{"formula": "GeSnO4", "sg": "Cmmm", "case": "(010) surface, 13.1 Å film", "xc": "DFT (PBEsol)", "conduction band minimum below the vacuum level [eV]": 6.50}
{"formula": "(11-20) PtSeTe surface", "sg": "#156", "case": "11.8 Å film", "xc": "DFT-LDA", "workfunction [eV]": 5.22}
{"formula": "ZnGeN2", "sg": "P3m1", "case": "(11-20) surface, 9.6 Å film", "xc": "hybrid DFT (HSE06)", "conduction band minimum below the vacuum level [eV]": 4.77}
{"formula": "(111) nickel surface", "sg": "#225", "case": "8.1 Å film", "xc": "LDA (VWN)", "remark": "doubtful: it includes the strain energy of another functional's geometry", "specific surface energy [J m-2]": 2.49, "measured": "Ni (Fm-3m): mean surface energy = 1.73 J/m²"}
{"formula": "(100) InAlN2 surface", "sg": "#33", "case": "11.4 Å film", "xc": "DFT (PBEsol)", "average nearest-neighbor distance ⟨d_NN⟩ [Å]": 1.910, "slab thickness between the outermost nuclei [Å]": 9.672, "shortest interatomic distance [Å]": 1.766}
{"formula": "rhombohedral cadmium metastannate", "xc": "DFT (PBE)", "volume per atom [Å3/atom]": 13.5}
{"formula": "(001) BaHgPb surface", "sg": "#12", "case": "18.3 Å film", "xc": "DFT (PBE)", "density of states within about 0.2 eV of the Fermi energy [states/eV per atom]": 0.389}
{"formula": "GaIn3Sb4", "sg": "#38", "case": "neutral V_Sb (next to 2 Ga and 2 In), 32-atom cell, from the pure elements", "xc": "DFT (r2SCAN)", "remark": "doubtful: it includes the strain energy of another functional's geometry", "E_f [eV]": 2.76}
{"formula": "(100) Ba2PdO3 surface", "sg": "#71", "case": "9.7 Å film", "xc": "DFT (r2SCAN)", "specific surface energy [J m-2]": 1.25}
{"formula": "rhombohedral Bi", "sg": "R-3m", "case": "(11-20) surface, 4.6 Å film", "xc": "DFT-LDA", "remark": "doubtful: it includes the strain energy of another functional's geometry", "specific surface energy [J m-2]": 0.38, "measured": "Bi (phase not stated): mean surface energy = 0.501 J/m² (509 to 518 K)"}
{"formula": "Hf4CN3", "sg": "#166", "xc": "DFT (PBEsol)", "E_f [eV/atom]": -1.77}
{"formula": "Ti4Cu2O", "sg": "#216", "case": "Zn_Cu (6-fold site), 1 in 8", "xc": "MACE-MPA-0 (machine-learned potential)", "substitution energy [eV]": -0.08}